the Ba-Au-In-Ga compound Ba2Au3In4Ga (P-4m2, tetragonal) (ε_biax = -1% in the (100) plane) was studied in DFT (r2SCAN), where its cell volume per atom equals 26.1 Å³ per atom.
Cs2AuH5 (I4mm) (-2% biaxial strain in the (001) plane) was studied in hybrid DFT (HSE06), where its computed smallest valence-to-conduction band gap at the same k-point equals 2.275 eV, its harmonic average of the effective mass of holes over crystal directions equals 1.365 m_e, its energy relative to the unstrained structure equals 1.057 meV/atom and its mean in-plane stress σ_∥ (positive = tensile) equals -0.363 GPa.
Within DFT (r2SCAN), Hf2GaSi2 (hafnium gallium silicide) (Immm, orthorhombic) is found to have a DOS within ~0.2 eV of E_F of 0.401 states/eV per atom.
AlB2 (aluminum boride) (P6/mmm, hexagonal) (under uniaxial strain of +1% in the [11-20] direction) was studied in hybrid DFT (HSE06), where its DOS within ~0.2 eV of E_F equals 0.106 states/eV per atom, its energy relative to the unstrained structure equals 1.468 meV/atom and its σ (uniaxial, tension positive) equals 5.804 GPa.